At the HSE06 hybrid DFT level, BaCuScTe3 [Cmcm] shows a magnetic moment per atom of 0.00 Bohr magnetons per atom.

According to r2SCAN+rVV10, Cs4AsI [P21/m] has a magnetic moment per atom of 0.00 Bohr magnetons per atom.

At the r2SCAN meta-GGA level, SrMgVN3 [P21] shows a magnetic moment per atom of 0.00 Bohr magnetons per atom.

According to r2SCAN+rVV10, CuInP2S6 [P31c] has a magnetic moment per atom of 0.00 Bohr magnetons per atom.

According to r2SCAN+rVV10, Ba6PtI10 [P-1] has a magnetic moment per atom of 0.00 Bohr magnetons per atom.

According to r2SCAN+U, La2ZnNiO5 [P2/m] has a magnetic moment per atom of 0.00 Bohr magnetons per atom.

At the r2SCAN meta-GGA level, NbCoSi [Pnma] shows a magnetic moment per atom of 0.00 Bohr magnetons per atom.

According to GGA-PBE, MnCoNiSb [F-43m] has a magnetic moment per atom of 1.14 Bohr magnetons per atom.

According to r2SCAN+rVV10, RhTi3Te5 [R3m] has a magnetic moment per atom of 0.00 Bohr magnetons per atom.

According to r2SCAN+U, LiNi2F6 [Cmmm] (remark: the magnetic order is undecided) has a magnetic moment per atom of 0.22 Bohr magnetons per atom.

According to r2SCAN meta-GGA, Sr4Mn3O8Cl2 [I4/mmm] has a magnetic moment per atom of 0.00 Bohr magnetons per atom.

According to r2SCAN+rVV10, Ba2Ge [P-62m] has a magnetic moment per atom of 0.00 Bohr magnetons per atom.

At the r2SCAN+rVV10 level, Cs2PbSnTe4 [I-42m] shows a magnetic moment per atom of 0.00 Bohr magnetons per atom.

According to r2SCAN meta-GGA, Rb2V2OS2 [I4/mmm] has a magnetic moment per atom of 0.00 Bohr magnetons per atom.

According to GGA-PBEsol, Ba2(BF4)F3 [I-4m2] has a magnetic moment per atom of 0.00 Bohr magnetons per atom.

At the r2SCAN meta-GGA level, MgFe2CrO6 [Pna21] shows a magnetic moment per atom of 0.00 Bohr magnetons per atom.

At the GGA-PBE level, V5N2H4 [I4/mmm] shows a magnetic moment per atom of 0.00 Bohr magnetons per atom.

According to r2SCAN+rVV10, Ba2YAlSe5 [P21/m] has a magnetic moment per atom of 0.00 Bohr magnetons per atom.

At the r2SCAN+U+rVV10 level, Cs2Cr2Cl5F [C2] shows a magnetic moment per atom of 0.00 Bohr magnetons per atom.

According to r2SCAN+U, Rb3MnF6 [I41/a] (remark: the magnetic order is undecided) has a magnetic moment per atom of 0.40 Bohr magnetons per atom.

According to HSE06 hybrid DFT, LiCaAlF6 [P31c] has a magnetic moment per atom of 0.00 Bohr magnetons per atom.

At the r2SCAN meta-GGA level, Ag2SnTe3 [Cc] shows a magnetic moment per atom of 0.00 Bohr magnetons per atom.

According to r2SCAN meta-GGA, Sr2YTaO6 [P21/c] has a magnetic moment per atom of 0.00 Bohr magnetons per atom.

At the r2SCAN+rVV10 level, HgCdZn2Te4 [I-4] shows a magnetic moment per atom of 0.00 Bohr magnetons per atom.

At the r2SCAN meta-GGA level, L12 CoNi3 [Pm-3m] shows a magnetic moment per atom of 1.02 Bohr magnetons per atom. As measured, CoNi3 (Fm-3m) has a saturation moment per atom of 0.9 μB (extrapolated to 0 K and infinite field, magnetic induction).

At the r2SCAN meta-GGA level, TiCuSiH [P4/nmm] shows a magnetic moment per atom of 0.00 Bohr magnetons per atom.

According to r2SCAN meta-GGA, YbMgGa [P-62m] has a magnetic moment per atom of 0.00 Bohr magnetons per atom.

At the r2SCAN+rVV10 level, Cs2MnO2 [I4/mmm] shows a magnetic moment per atom of 0.00 Bohr magnetons per atom.

According to r2SCAN+rVV10, P4Se2S2 [Cmc21] has a magnetic moment per atom of 0.00 Bohr magnetons per atom.

According to r2SCAN+U, FeRe3O12 [I213] (remark: the magnetic order is undecided) has a magnetic moment per atom of 0.31 Bohr magnetons per atom.

According to GGA-PBE, La4Pb2Br [I-42d] has a magnetic moment per atom of 0.00 Bohr magnetons per atom.

At the r2SCAN+rVV10 level, MnGa2Sb2 [Ibam] shows a magnetic moment per atom of 0.59 Bohr magnetons per atom.